Calculated properties

F/a-HfO2 at 6.7 F atoms nm⁻², surface Hf atom (bonded to 3 O and 3 F, and to C of the adsorbate; 2.7 Å below the adsorbate-free surface's top heavy atom) beside intact adsorbed CO, coverage 0.84 × 10¹⁴ cm⁻²
functional: r2SCAN ΔSCF on r2SCAN+rVV10 geometries
remark: its lab check passed, but had no case like this; one small patch, and a learned potential made the glass; the surface is metastable, as it has a lower form; its calibration, in a metal, may not carry over; less sure for a transition metal in a compound
core-level Hf 4f7/2 binding energy (from the vacuum level of the adsorbate-free surface, calibrated to one measured line): 22.68 eV